compound	system	theory	bond length from Ga to the ligand's alcohol O [Å]	minimum Ga–O_carboxyl bond distance [angstrom]	longest bond distance between Ga and a carboxyl O of the ligand [angstrom]	minimum Ga–O(H2O) bond distance [angstrom]	longest Ga–OH2 bond length [angstrom]
aqueous [Ga(C6H5O7)(H2O)3] complex	octahedral, singlet, ligand bound by 1 alcohol O and 2 carboxyl O, protonated at carboxyl O; ligand, in any protonation state: citrate	B3LYP-D4/C-PCM with no outer waters	1.907	1.959	1.975	2.031	2.066